Relaxed structures from a DFT study of interstitial C near the interface of nitrided SiO2 on 4H-SiC(11-20)

They can include metastable forms and reference structures, such as a clean host or a free molecule. Learned potentials proposed many of the starting structures, and made any amorphous part.

A periodic cell (C69H4N12O60Si107), relaxed in r2SCAN:
252
Lattice="10.6618 0 0 0 10.0772 0 0.2082 1.0451 27.3764" pbc="T T T"
C 2.751 2.174 0.54
Si 2.662 0.215 0.567
Si 0.978 2.923 0.622
Si 8.044 0.435 0.709
Si 9.986 5.422 0.666
Si 6.24 7.85 0.672
C 6.334 9.724 0.674
Si 6.297 2.889 0.762
N 0.912 4.683 0.846
Si 4.625 5.325 0.762
Si 0.969 7.88 0.751
N 1.034 9.645 0.827
N 7.882 2.186 0.891
N 6.247 4.64 0.878
N 4.662 7.079 0.852
N 10.046 7.173 0.869
Si 0.101 0.278 2.148
C 0.069 2.168 2.117
C 8.971 4.703 2.112
C 7.248 7.204 2.109
Si 3.683 7.795 2.142
C 3.645 9.707 2.09
C 8.991 9.734 2.136
Si 5.404 0.3 2.17
C 5.375 2.183 2.224
Si 3.613 2.798 2.179
Si 8.94 2.812 2.16
C 3.623 4.689 2.215
Si 1.858 5.312 2.196
Si 7.2 5.319 2.179
C 1.92 7.194 2.195
Si 9.023 7.833 2.152
Si 2.725 0.312 3.649
Si 8.1 0.277 3.715
C 2.711 2.188 3.691
C 8.09 2.18 3.734
Si 0.943 2.802 3.709
Si 6.296 2.801 3.745
C 6.313 4.697 3.741
Si 9.868 5.315 3.717
C 4.554 7.219 3.693
C 9.914 7.214 3.704
Si 1.012 7.833 3.729
Si 6.354 7.825 3.685
C 0.968 9.728 3.714
C 6.315 9.718 3.701
C 0.98 4.69 3.752
Si 4.524 5.313 3.781
Si 3.602 7.995 5.107
Si 5.418 0.277 5.236
C 7.337 7.18 5.156
Si 9.053 7.821 5.23
C 3.601 9.828 5.187
Si 0.09 0.267 5.264
C 0.079 2.157 5.26
C 5.406 2.159 5.266
Si 3.616 2.764 5.268
Si 8.968 2.781 5.275
C 3.649 4.656 5.332
C 8.975 4.664 5.258
Si 1.879 5.308 5.308
Si 7.205 5.292 5.267
C 1.894 7.221 5.296
C 8.984 9.711 5.255
C 4.801 7.518 6.345
Si 6.527 7.841 6.664
Si 8.097 0.263 6.803
C 2.719 2.126 6.816
C 8.08 2.142 6.815
Si 6.298 2.736 6.811
Si 0.951 2.766 6.816
C 6.325 4.616 6.808
C 0.952 4.657 6.825
Si 9.841 5.287 6.815
C 9.85 7.182 6.808
Si 0.955 7.806 6.838
C 0.948 9.692 6.823
C 6.321 9.717 6.776
Si 2.716 10.319 6.796
Si 4.53 5.081 6.976
C 4.349 6.801 7.387
C 5.37 2.098 8.339
Si 7.152 5.28 8.349
C 7.166 7.176 8.304
Si 5.382 10.27 8.331
C 10.714 2.131 8.358
Si 3.572 2.68 8.401
Si 8.938 2.76 8.368
C 8.935 4.649 8.358
Si 1.795 5.244 8.395
C 1.688 7.145 8.436
Si 8.948 7.791 8.355
C 3.581 9.637 8.351
C 8.943 9.681 8.356
Si 10.716 10.314 8.375
C 3.537 4.52 8.45
Si 3.408 7.757 8.557
C 2.679 2.077 9.944
C 8.026 2.122 9.904
Si 0.908 2.73 9.923
Si 6.244 2.741 9.882
C 0.901 4.617 9.928
C 6.248 4.638 9.888
Si 4.462 5.244 9.922
Si 9.79 5.257 9.918
C 9.767 7.151 9.922
Si 6.238 7.776 9.86
C 0.909 9.663 9.941
C 6.254 9.662 9.874
Si 2.689 10.277 9.931
Si 8.035 10.302 9.895
C 4.452 7.15 9.994
Si 0.858 7.777 9.954
C 5.356 2.125 11.42
Si 7.112 5.266 11.44
C 7.119 7.162 11.413
Si 8.902 7.781 11.445
C 8.902 9.674 11.45
Si 5.369 10.298 11.413
C 10.671 2.109 11.456
Si 3.562 2.735 11.475
Si 8.888 2.728 11.47
C 3.584 4.627 11.466
C 8.885 4.621 11.458
Si 1.798 5.243 11.455
C 1.799 7.153 11.453
Si 3.584 7.775 11.519
C 3.58 9.668 11.478
Si 10.681 10.291 11.492
C 7.984 2.106 13.047
Si 0.855 2.702 13.027
Si 6.217 2.75 12.982
C 0.893 4.605 12.999
C 6.228 4.639 13.021
Si 4.442 5.265 13.024
Si 9.805 5.263 12.971
C 9.841 7.151 12.973
Si 0.949 7.767 13.005
Si 6.272 7.775 12.983
C 6.256 9.67 12.958
Si 2.67 10.316 13.025
Si 8.033 10.279 13.018
C 2.631 2.122 13.059
C 4.51 7.147 13.066
C 0.914 9.656 13.095
N 10.536 1.986 14.339
N 5.191 2.121 14.26
N 3.453 4.603 14.34
N 1.969 7.087 14.274
N 7.282 7.118 14.279
Si 1.842 5.348 14.435
N 8.972 9.561 14.359
Si 5.314 10.435 14.38
Si 8.952 2.746 14.547
Si 3.61 2.851 14.487
Si 7.204 5.359 14.467
Si 3.546 7.802 14.52
Si 8.893 7.798 14.45
C 3.615 9.668 14.504
C 8.958 4.648 14.557
Si 10.561 10.312 14.576
H 3.11 10.035 15.408
O 6.32 10.097 15.589
O 0.874 5.13 15.75
H 8.368 2.249 15.812
O 6.421 4.91 15.808
O 9.598 7.09 15.762
Si 9.935 5.479 15.929
O 4.14 7.306 15.946
O 3.13 2.495 16.02
O 0.413 9.883 16.091
O 4.133 4.67 17.146
Si 5.717 5.034 17.237
Si 6.383 10.003 17.17
Si 3.319 3.306 17.43
O 9.497 5.031 17.422
Si 4.627 7.581 17.458
O 5.134 9.102 17.648
O 7.772 9.334 17.588
Si 0.52 9.961 17.722
O 6.394 1.399 17.78
O 5.831 6.548 17.777
O 0.377 1.432 18.138
O 1.881 3.571 18.086
O 6.394 3.985 18.253
O 1.951 9.424 18.255
O 4.206 2.493 18.528
O 3.425 7.323 18.505
O 10.075 9.128 18.58
Si 5.816 2.553 18.723
Si 0.931 2.653 19.02
Si 9.853 5.011 18.998
Si 8.52 9.272 19.012
O 0.411 6.044 19.305
Si 2.733 8.513 19.349
O 10.311 3.53 19.46
O 7.876 8.014 19.794
O 8.601 5.479 19.922
O 8.266 10.583 19.943
O 3.922 9.335 20.067
O 6.303 2.323 20.229
O 1.82 2.151 20.27
O 1.763 7.921 20.502
Si 0.647 6.787 20.73
Si 8.421 6.86 20.773
Si 7.209 1.2 20.964
O 9.889 7.397 21.232
Si 4.562 9.783 21.476
O 6.15 10.139 21.452
Si 2.368 1.845 21.743
O 3.762 1.05 21.853
O 1.043 5.707 21.877
O 7.457 6.631 22.039
O 8.059 1.961 22.119
O 1.191 0.988 22.465
O 4.31 8.58 22.526
O 2.667 3.185 22.608
O 9.693 4.115 22.618
O 7.013 4.223 22.943
Si 8.339 3.282 23.025
Si 0.192 5.151 23.142
Si 6.849 5.798 23.301
O 5.315 6.312 23.57
Si 4.963 7.894 23.832
O 10.19 6.362 23.952
O 6.419 8.549 24.024
Si 1.055 10.857 24.061
Si 2.342 3.409 24.178
O 1.214 4.546 24.229
O 10.169 10.734 24.435
O 1.946 9.6 24.503
O 8.616 2.807 24.556
O 7.706 5.992 24.672
O 1.69 2.071 24.81
O 8.917 8.272 25.004
O 7.594 10.543 24.983
O 3.627 3.784 25.068
Si 9.119 6.672 25.099
O 4.048 8.249 25.13
Si 8.926 1.352 25.178
Si 7.466 8.954 25.157
Si 2.888 9.202 25.753
Si 4.072 4.032 26.598
O 9.57 6.153 26.566
O 6.953 8.426 26.588
O 3.423 10.53 26.586
O 9.198 1.342 26.764
O 5.625 3.512 26.809
H 0.438 3.662 26.765
O 4.142 5.658 26.834
O 1.928 8.4 26.781
H 6.006 1.041 27.158

A periodic cell (C69H4N12O60Si107, charge +2), relaxed in r2SCAN:
252
Lattice="10.6618 0 0 0 10.0772 0 0.2082 1.0451 27.3764" pbc="T T T"
C 2.736 2.124 0.529
Si 2.644 0.163 0.556
Si 0.958 2.863 0.574
Si 9.95 5.384 0.639
Si 8.024 0.397 0.692
Si 6.28 2.85 0.748
Si 4.608 5.284 0.728
Si 0.938 7.842 0.73
Si 6.208 7.816 0.677
C 6.309 9.688 0.68
N 0.88 4.632 0.788
N 1.013 9.6 0.826
N 7.862 2.148 0.895
N 6.227 4.602 0.875
N 4.637 7.032 0.89
N 10.017 7.131 0.886
Si 0.077 0.23 2.128
C 0.05 2.119 2.092
Si 8.922 2.775 2.145
C 8.95 4.666 2.11
Si 1.836 5.273 2.098
C 7.211 7.171 2.136
Si 8.982 7.8 2.15
C 3.624 9.655 2.106
C 8.966 9.699 2.139
Si 5.382 0.261 2.169
C 5.358 2.145 2.222
Si 3.593 2.735 2.157
C 3.596 4.637 2.181
Si 7.184 5.286 2.159
C 1.88 7.147 2.191
Si 3.654 7.752 2.172
Si 2.731 0.206 3.679
Si 8.072 0.253 3.703
C 2.704 2.11 3.702
C 8.077 2.157 3.734
Si 0.928 2.723 3.657
Si 6.284 2.76 3.732
C 0.932 4.629 3.652
C 6.312 4.654 3.73
Si 4.543 5.275 3.696
Si 9.82 5.296 3.698
C 4.524 7.171 3.744
C 9.83 7.188 3.74
Si 0.957 7.788 3.713
Si 6.304 7.802 3.704
C 0.948 9.671 3.712
C 6.293 9.692 3.709
Si 1.977 5.303 5.003
C 10.696 2.08 5.211
Si 3.631 2.725 5.235
C 3.672 4.628 5.243
C 3.625 9.674 5.243
Si 0.05 10.263 5.236
Si 5.411 0.234 5.254
C 5.401 2.13 5.271
Si 8.931 2.753 5.281
C 8.949 4.658 5.283
Si 7.142 5.288 5.271
C 1.844 7.147 5.271
C 7.165 7.179 5.268
Si 3.64 7.794 5.271
Si 8.926 7.822 5.252
C 8.932 9.693 5.263
C 1.199 4.274 6.37
C 2.776 2.083 6.806
C 8.048 2.146 6.824
Si 0.974 2.437 6.752
Si 6.265 2.765 6.82
C 6.261 4.659 6.829
Si 4.489 5.295 6.822
C 4.496 7.184 6.829
C 9.794 7.24 6.824
Si 0.949 7.79 6.821
Si 6.279 7.809 6.813
C 0.952 9.684 6.815
C 6.278 9.696 6.811
Si 2.762 10.266 6.807
Si 8.052 10.327 6.815
Si 9.557 5.409 6.873
C 0.681 4.994 7.272
C 10.723 2.145 8.343
C 5.381 2.154 8.357
Si 3.603 2.756 8.382
Si 8.922 2.759 8.37
C 3.583 4.661 8.368
C 8.876 4.655 8.412
Si 7.102 5.297 8.396
C 1.847 7.239 8.393
C 7.154 7.188 8.359
Si 3.643 7.826 8.384
Si 8.92 7.836 8.393
C 3.621 9.698 8.371
C 8.935 9.712 8.367
Si 5.398 10.335 8.358
Si 10.714 10.305 8.39
Si 1.906 5.408 8.635
C 2.711 2.147 9.92
C 8.044 2.153 9.917
Si 0.937 2.756 9.927
Si 6.26 2.771 9.91
C 6.251 4.66 9.926
Si 4.495 5.294 9.94
C 4.503 7.188 9.921
C 9.829 7.193 9.903
Si 0.937 7.835 9.943
Si 6.28 7.82 9.912
C 0.941 9.711 9.938
C 6.275 9.706 9.89
Si 2.725 10.327 9.929
Si 8.05 10.337 9.925
C 0.915 4.652 9.985
Si 9.793 5.301 9.955
C 5.377 2.161 11.434
C 1.839 7.19 11.441
C 7.169 7.198 11.432
Si 5.394 10.338 11.436
C 10.698 2.147 11.451
Si 3.588 2.775 11.486
Si 8.912 2.762 11.489
C 3.604 4.671 11.461
C 8.908 4.657 11.477
Si 1.824 5.284 11.523
Si 7.135 5.303 11.475
Si 3.624 7.816 11.48
Si 8.953 7.819 11.461
C 3.605 9.71 11.468
C 8.934 9.709 11.457
Si 10.709 10.329 11.508
Si 0.884 2.734 13.043
Si 6.244 2.786 13.005
C 0.915 4.637 13.028
C 6.255 4.676 13.038
Si 4.474 5.307 13.037
Si 9.828 5.3 13.004
C 4.542 7.188 13.031
C 9.878 7.187 12.98
Si 0.983 7.808 13.012
Si 6.309 7.814 13.004
C 6.285 9.707 12.966
Si 8.06 10.315 13.039
Si 2.699 10.353 13.032
C 8.013 2.142 13.055
C 2.66 2.16 13.054
C 0.943 9.695 13.092
N 10.563 2.016 14.337
N 5.216 2.155 14.267
N 3.48 4.64 14.334
N 2.007 7.12 14.261
N 7.313 7.151 14.292
N 9.002 9.594 14.361
Si 5.342 10.469 14.4
Si 3.638 2.886 14.503
Si 1.874 5.389 14.467
Si 7.228 5.391 14.502
Si 3.584 7.838 14.511
Si 8.922 7.834 14.473
C 3.643 9.703 14.501
Si 8.981 2.78 14.569
C 8.985 4.682 14.575
Si 10.592 10.341 14.593
H 3.135 10.058 15.409
O 6.357 10.122 15.589
H 8.395 2.272 15.825
O 6.437 4.928 15.823
O 0.905 5.175 15.77
O 9.632 7.123 15.77
O 4.191 7.317 15.913
O 3.136 2.524 16.014
Si 9.962 5.512 15.962
O 0.447 9.888 16.083
O 4.145 4.679 17.143
Si 6.399 10.017 17.179
Si 5.727 5.047 17.261
Si 3.328 3.318 17.445
O 9.505 5.05 17.433
Si 4.638 7.597 17.448
O 5.132 9.124 17.619
O 7.777 9.328 17.588
Si 0.531 9.966 17.728
O 6.414 1.419 17.774
O 5.84 6.566 17.779
O 0.371 1.443 18.104
O 1.885 3.573 18.088
O 6.402 3.996 18.271
O 1.961 9.441 18.265
O 4.219 2.495 18.525
O 3.412 7.331 18.459
O 10.082 9.127 18.567
Si 5.829 2.557 18.735
Si 0.928 2.647 19.012
Si 9.856 5.007 19.017
Si 8.529 9.264 19.014
O 0.417 6.034 19.319
Si 2.739 8.506 19.345
O 10.307 3.519 19.455
O 7.888 8 19.787
O 8.602 5.468 19.938
O 8.269 10.571 19.944
O 3.947 9.302 20.058
O 6.309 2.309 20.238
O 1.809 2.115 20.252
O 1.773 7.91 20.497
Si 0.654 6.782 20.743
Si 8.426 6.854 20.779
Si 7.212 1.181 20.97
O 9.893 7.391 21.243
Si 4.565 9.764 21.472
O 6.152 10.122 21.461
Si 2.353 1.809 21.725
O 3.751 1.026 21.84
O 1.045 5.702 21.893
O 7.453 6.629 22.041
O 8.065 1.933 22.13
O 1.177 0.949 22.452
O 4.295 8.569 22.531
O 2.636 3.154 22.591
O 9.697 4.09 22.635
O 7.012 4.201 22.927
Si 8.336 3.261 23.024
Si 0.193 5.133 23.149
Si 6.833 5.774 23.28
O 5.298 6.282 23.554
Si 4.942 7.861 23.821
O 10.184 6.335 23.971
O 6.391 8.521 24.046
Si 1.03 10.825 24.044
Si 2.321 3.371 24.158
O 1.215 4.526 24.241
O 10.145 10.7 24.43
O 1.911 9.564 24.507
O 8.594 2.781 24.565
O 7.676 5.967 24.666
O 1.669 2.035 24.801
O 8.895 8.243 25.031
O 7.568 10.513 25.023
O 3.617 3.722 25.052
Si 9.087 6.641 25.085
O 4.022 8.197 25.131
Si 8.906 1.324 25.169
Si 7.441 8.921 25.169
Si 2.862 9.151 25.734
Si 4.062 3.983 26.567
O 9.509 6.111 26.57
O 6.926 8.383 26.609
O 3.406 10.468 26.598
H 0.412 3.585 26.73
O 9.19 1.313 26.766
O 5.611 3.465 26.807
O 4.127 5.611 26.812
O 1.903 8.351 26.779
H 5.982 11.076 27.161

A periodic cell (C69H4N12O60Si107, charge +2), relaxed in r2SCAN:
252
Lattice="10.6618 0 0 0 10.0772 0 0.2082 1.0451 27.3764" pbc="T T T"
C 2.719 2.136 0.544
Si 2.625 0.176 0.556
Si 0.944 2.881 0.605
Si 9.961 5.391 0.637
Si 8.015 0.4 0.695
Si 6.261 2.851 0.749
Si 4.584 5.29 0.72
Si 0.934 7.848 0.741
Si 6.201 7.824 0.677
C 6.297 9.694 0.683
N 0.886 4.644 0.838
N 1.003 9.607 0.838
N 7.84 2.15 0.896
N 6.202 4.608 0.873
N 4.626 7.031 0.899
N 10.014 7.138 0.888
Si 0.063 0.235 2.143
C 0.025 2.123 2.11
Si 8.899 2.775 2.148
C 8.935 4.665 2.081
Si 7.195 5.295 2.128
C 7.206 7.18 2.132
C 3.615 9.661 2.098
C 8.954 9.705 2.144
Si 5.375 0.266 2.175
C 5.341 2.15 2.229
Si 3.581 2.733 2.171
C 3.586 4.646 2.221
Si 1.812 5.288 2.178
C 1.871 7.16 2.21
Si 3.633 7.776 2.159
Si 8.98 7.808 2.154
Si 4.663 5.399 3.549
Si 2.698 0.163 3.665
Si 8.077 0.257 3.722
C 2.653 2.058 3.668
C 8.057 2.16 3.743
Si 0.878 2.727 3.694
Si 6.265 2.762 3.738
C 0.868 4.633 3.695
C 6.347 4.665 3.723
Si 9.766 5.289 3.684
C 4.53 7.238 3.731
C 9.816 7.184 3.738
Si 0.94 7.792 3.732
Si 6.329 7.83 3.714
C 0.92 9.674 3.73
C 6.29 9.709 3.716
Si 0.054 0.233 5.281
Si 5.41 0.222 5.27
C 0.043 2.132 5.271
C 5.361 2.14 5.283
Si 3.525 2.421 5.26
Si 8.927 2.764 5.287
C 3.092 4.259 5.261
C 8.939 4.657 5.27
C 4.123 4.991 5.307
Si 1.523 5.304 5.276
Si 7.186 5.303 5.289
C 1.827 7.148 5.285
C 7.169 7.193 5.273
Si 3.62 7.791 5.292
Si 8.95 7.809 5.284
C 3.602 9.685 5.261
C 8.941 9.695 5.274
C 8.043 2.148 6.828
Si 0.904 2.734 6.837
Si 6.266 2.758 6.843
Si 9.782 5.288 6.85
C 9.825 7.177 6.827
Si 0.937 7.797 6.843
Si 6.314 7.836 6.83
C 0.932 9.676 6.83
C 6.283 9.709 6.818
Si 8.064 10.331 6.827
C 2.683 2.087 6.862
C 0.89 4.634 6.866
C 6.342 4.656 6.857
C 4.521 7.242 6.865
Si 2.703 10.268 6.852
Si 4.676 5.41 7.05
C 5.38 2.145 8.364
C 10.703 2.13 8.373
Si 3.611 2.755 8.388
Si 8.928 2.756 8.392
C 8.947 4.646 8.39
C 3.615 4.658 8.36
Si 1.827 5.296 8.383
Si 7.202 5.293 8.42
C 1.84 7.183 8.362
C 7.176 7.184 8.361
Si 3.606 7.826 8.417
Si 8.951 7.81 8.381
C 3.61 9.698 8.382
C 8.941 9.695 8.366
Si 5.392 10.327 8.372
Si 10.714 10.315 8.396
C 2.713 2.149 9.922
C 8.04 2.141 9.923
Si 0.931 2.759 9.925
Si 6.267 2.768 9.919
C 0.95 4.649 9.907
C 6.275 4.66 9.917
Si 4.502 5.289 9.949
Si 9.835 5.284 9.934
C 4.511 7.184 9.923
C 9.842 7.178 9.901
Si 0.955 7.804 9.919
Si 6.29 7.812 9.914
C 0.948 9.691 9.933
C 6.277 9.697 9.891
Si 2.72 10.329 9.941
Si 8.056 10.325 9.923
C 5.381 2.155 11.436
C 1.851 7.181 11.428
C 7.18 7.19 11.43
Si 5.399 10.331 11.439
C 10.706 2.136 11.453
Si 3.593 2.77 11.486
Si 8.922 2.753 11.488
C 8.929 4.648 11.461
C 3.618 4.661 11.455
Si 1.835 5.275 11.458
Si 7.156 5.295 11.472
Si 3.63 7.809 11.482
Si 8.967 7.808 11.452
C 3.612 9.705 11.471
C 8.941 9.699 11.453
Si 10.718 10.316 11.501
Si 0.892 2.729 13.035
Si 6.254 2.779 13.005
C 0.933 4.632 12.991
C 6.269 4.669 13.033
Si 4.486 5.3 13.029
Si 9.846 5.291 12.987
C 4.554 7.181 13.03
C 9.889 7.178 12.972
Si 0.995 7.797 12.997
Si 6.32 7.806 13.001
C 6.293 9.7 12.965
Si 2.705 10.346 13.033
Si 8.07 10.306 13.035
C 8.021 2.134 13.054
C 2.668 2.153 13.053
C 0.951 9.685 13.088
N 2.017 7.112 14.249
N 10.574 2.01 14.335
N 5.224 2.148 14.267
N 3.492 4.632 14.325
N 7.325 7.144 14.288
Si 1.884 5.379 14.436
N 9.012 9.585 14.358
Si 5.35 10.462 14.398
Si 3.646 2.88 14.497
Si 7.243 5.385 14.494
Si 3.591 7.83 14.507
Si 8.936 7.825 14.463
C 3.651 9.695 14.501
Si 8.993 2.773 14.563
C 8.999 4.675 14.561
Si 10.6 10.334 14.587
H 3.144 10.049 15.41
O 6.362 10.118 15.591
O 0.917 5.158 15.743
H 8.407 2.271 15.823
O 6.454 4.925 15.82
O 9.648 7.115 15.761
Si 9.978 5.503 15.944
O 4.192 7.312 15.915
O 3.144 2.52 16.012
O 0.449 9.884 16.083
O 4.155 4.677 17.136
Si 6.402 10.013 17.18
Si 5.737 5.043 17.253
Si 3.334 3.318 17.439
O 9.525 5.044 17.42
Si 4.643 7.591 17.447
O 5.138 9.118 17.622
O 7.782 9.329 17.592
Si 0.534 9.965 17.726
O 6.414 1.411 17.781
O 5.846 6.562 17.777
O 0.377 1.442 18.104
O 1.892 3.574 18.086
O 6.41 3.993 18.266
O 1.963 9.438 18.265
O 4.221 2.498 18.526
O 3.421 7.329 18.465
O 10.086 9.131 18.575
Si 5.831 2.558 18.732
Si 0.932 2.649 19.007
Si 9.864 5.008 19.005
Si 8.532 9.268 19.017
O 0.423 6.036 19.313
Si 2.743 8.505 19.343
O 10.314 3.523 19.454
O 7.888 8.008 19.795
O 8.607 5.473 19.923
O 8.27 10.575 19.95
O 3.946 9.308 20.06
O 6.309 2.315 20.239
O 1.808 2.117 20.253
O 1.779 7.909 20.499
Si 0.658 6.782 20.736
Si 8.429 6.853 20.773
Si 7.21 1.186 20.97
O 9.897 7.386 21.241
Si 4.562 9.77 21.472
O 6.148 10.13 21.466
Si 2.346 1.81 21.726
O 3.744 1.027 21.85
O 1.046 5.699 21.888
O 7.459 6.622 22.039
O 8.059 1.938 22.135
O 1.169 0.95 22.455
O 4.294 8.575 22.534
O 2.623 3.154 22.598
O 9.684 4.103 22.638
O 7.003 4.203 22.942
Si 8.329 3.265 23.027
Si 0.186 5.143 23.142
Si 6.836 5.78 23.283
O 5.302 6.291 23.565
Si 4.943 7.87 23.822
O 10.187 6.357 23.958
O 6.394 8.528 24.044
Si 1.018 10.826 24.045
Si 2.299 3.373 24.16
O 1.197 4.531 24.244
O 10.134 10.696 24.434
O 1.9 9.568 24.514
O 8.592 2.785 24.569
O 7.685 5.976 24.668
O 1.647 2.039 24.808
O 8.894 8.252 25.049
O 7.559 10.519 25.039
O 3.594 3.724 25.061
Si 9.097 6.651 25.081
O 4.025 8.213 25.137
Si 8.9 1.328 25.174
Si 7.438 8.926 25.173
Si 2.857 9.162 25.737
Si 4.034 3.984 26.574
O 9.542 6.117 26.559
O 6.909 8.384 26.609
O 3.395 10.486 26.6
O 9.185 1.321 26.773
O 5.585 3.472 26.813
H 0.4 3.618 26.756
O 4.089 5.613 26.824
O 1.911 8.362 26.794
H 5.968 11.083 27.165
